First-principles data

According to DFT (PBEsol), the (100) face of monoclinic ordered Zr<sub>0.5</sub>Ti<sub>0.5</sub>O<sub>2</sub> (C2, #5) (7.3 Å thick film) has an electron affinity (EA) of 4.49 eV.